Calculated properties

Compound & Case & Functional & Remark & Rh 3d5/2 core-level binding energy relative to EF (calibrated against one experimental peak) [eV] & Binding energy offset of the rhodium 3d5/2 photoemission peak from the substrate's own peak [eV] \\
\hline
adsorbate-free Rh(111) & surface Rh atom (bonded to H and 9 Rh, and to Al of the adsorbate; 0.1 Å above the adsorbate-free surface's top heavy atom) beside reacted AlHMe2 (split into C2H6Al (on Rh) and H (on Rh)), coverage = 1.01/nm2 & RPBE ΔSCF on r2SCAN+rVV10 geometries & its lab check passed, but had no case like this; other products may be lower & 306.89 & -0.33 \\